Computed values

Zr3TaC2N2 (R-3m), neutral C-site vacancy, simulation box of 32 atoms / MGGAC / mean density of states in a window of roughly ±0.4 eV centred on EF: 0.290 states/eV per atom
Pt2Pd13 (P-1), neutral Pd-site vacancy (site 6 of 7), simulation box of 30 atoms / PBEsol / mean density of states in a window of roughly ±0.4 eV centred on EF: 1.651 states/eV per atom
FePd7 (Fm-3m), Ru on the Fe site, site fraction 1/4 / PBEsol (remark: doubtful) / mean density of states in a window of roughly ±0.4 eV centred on EF: 1.405 states/eV per atom / DOS spin polarization near EF: -16.72 % / cell spin magnetic moment: 14.65 μB / maximum site-projected spin moment: 3.299 μB
L10 NiFe, In on the Fe site, site fraction 1/16 / r2SCAN / mean density of states in a window of roughly ±0.4 eV centred on EF: 0.616 states/eV per atom / DOS spin polarization near EF: -53.29 % / cell spin magnetic moment: 53.01 μB / maximum site-projected spin moment: 3.022 μB
LaPd2Al3 (P6/mmm), In on the Al site, x_In = 16.7% / WC / mean density of states in a window of roughly ±0.4 eV centred on EF: 0.483 states/eV per atom
Y8Pt3PSe4 (R-3m), neutral Se-site vacancy (site 2 of 2), simulation box of 32 atoms / PBEsol / mean density of states in a window of roughly ±0.4 eV centred on EF: 0.689 states/eV per atom
Mg2VRh5B2 (P4/mbm), Fe on the vanadium site, site fraction 1/4 / r2SCAN+rVV10 / mean density of states in a window of roughly ±0.4 eV centred on EF: 0.314 states/eV per atom / DOS spin polarization near EF: 20.93 % / cell spin magnetic moment: 5.483 μB / maximum site-projected spin moment: 3.423 μB
PdAu6In (Fmmm) / WC / mean density of states in a window of roughly ±0.4 eV centred on EF: 0.340 states/eV per atom
β-Ti3Au (Pm-3n) / vdW-DF-cx / mean density of states in a window of roughly ±0.4 eV centred on EF: 1.122 states/eV per atom
MgZrRuRh (P4mm), Cu on the Mg site, site fraction 1/8 / PBEsol / mean density of states in a window of roughly ±0.4 eV centred on EF: 0.539 states/eV per atom
Y6In2CO (Fm-3m), neutral In-on-Y antisite, 30-atom cell / r2SCAN / mean density of states in a window of roughly ±0.4 eV centred on EF: 0.414 states/eV per atom
Zr2NiGe2 (C2/m) / HSE06 / mean density of states in a window of roughly ±0.4 eV centred on EF: 0.373 states/eV per atom
Mn2ZnC (R-3m) / r2SCAN / mean density of states in a window of roughly ±0.4 eV centred on EF: 0.426 states/eV per atom / DOS spin polarization near EF: -34.38 % / maximum site-projected spin moment: 2.574 μB
CuFeCoSnGe (Pmma) / HSE06 / mean density of states in a window of roughly ±0.4 eV centred on EF: 0.227 states/eV per atom / DOS spin polarization near EF: 31.96 % / maximum site-projected spin moment: 2.792 μB
HfMnIr2Co2Al2 (P-4m2) / LDA / mean density of states in a window of roughly ±0.4 eV centred on EF: 0.391 states/eV per atom / DOS spin polarization near EF: 21.67 % / maximum site-projected spin moment: 3.035 μB
RuIr3 (I4/mmm), Pd substituting for Ru, 1 in 8 / AM05 / mean density of states in a window of roughly ±0.4 eV centred on EF: 0.915 states/eV per atom